Simulation summary

According to DFT (r2SCAN), OSnTi6 (P6_3/m, No. 176) (remark: the magnetic order is undecided) has a magnetic moment of 0.09 Bohr magnetons per atom.
According to DFT (r2SCAN), CoFeSb2Ta2 (P-4m2, No. 115) (remark: the magnetic order is undecided) has a magnetic moment of 0.09 Bohr magnetons per atom.
At the r2SCAN+rVV10 level, Cr3N2 (R-3c, No. 167) (remark: the magnetic order is undecided) shows a magnetic moment of 0.00 Bohr magnetons per atom.
According to DFT (r2SCAN), B3CaLuN6Th (P-1, No. 2) has a magnetic moment of 0.00 Bohr magnetons per atom.
According to DFT (r2SCAN), Be2Ni2RuTm (Cmmm, No. 65) (remark: 4f moments left out) has a magnetic moment of 0.00 Bohr magnetons per atom.
At the DFT (r2SCAN) level, MnTa2 (I4/mcm, No. 140) shows a magnetic moment of 0.46 Bohr magnetons per atom.
At the r2SCAN+rVV10 level, BeGeN2 (R3m, No. 160) shows a magnetic moment of 0.00 Bohr magnetons per atom.
At the DFT (PBEsol) level, AlO2Sc3 (P6_3/mmc, No. 194) shows a magnetic moment of 0.00 Bohr magnetons per atom.
At the DFT (r2SCAN) level, B6Re2Ti5 (Cmmm, No. 65) shows a magnetic moment of 0.00 Bohr magnetons per atom.
According to DFT (r2SCAN), AlC3Hf4 (P6_3/mmc, No. 194) has a magnetic moment of 0.00 Bohr magnetons per atom.
According to DFT (r2SCAN), In2Zr (I4_1/amd, No. 141) has a magnetic moment of 0.00 Bohr magnetons per atom.
At the r2SCAN+rVV10 level, ClF2In3 (P2_1/m, No. 11) shows a magnetic moment of 0.00 Bohr magnetons per atom.
According to r2SCAN+rVV10, tellurium trioxide (TeO3) (R32, No. 155) has a magnetic moment of 0.00 Bohr magnetons per atom.
At the DFT (r2SCAN) level, Nb5GaSn3 (P63/mcm) shows a magnetic moment of 0.00 Bohr magnetons per atom.
At the DFT (r2SCAN) level, Y2O2(O2) (P21/c) shows a magnetic moment of 0.00 Bohr magnetons per atom.
According to DFT (PBEsol), Ni4Be2Zn (I4mm) has a magnetic moment of 0.00 Bohr magnetons per atom.
According to DFT (r2SCAN), B27 titanium monosilicide has a magnetic moment of 0.00 Bohr magnetons per atom.
According to DFT (r2SCAN), ordered ZnTe0.125Se0.875 (F-43m, No. 216) has a magnetic moment of 0.00 Bohr magnetons per atom.
At the DFT (r2SCAN) level, GaN2Ti5Zn2 (P-6m2, No. 187) (remark: the magnetic order is undecided) shows a magnetic moment of 0.00 Bohr magnetons per atom.
At the DFT (r2SCAN) level, HP3-silicon disulfide shows a magnetic moment of 0.00 Bohr magnetons per atom.
At the DFT (r2SCAN) level, PZr3 (Cmcm, No. 63) shows a magnetic moment of 0.00 Bohr magnetons per atom.
At the DFT (r2SCAN) level, Ti9C7 (P-31m) shows a magnetic moment of 0.00 Bohr magnetons per atom.
According to r2SCAN+rVV10, ordered In0.25Al0.75N (Pmn2_1, No. 31) has a magnetic moment of 0.00 Bohr magnetons per atom.
At the DFT (r2SCAN) level, Ni3P (I-4) shows a magnetic moment of 0.00 Bohr magnetons per atom.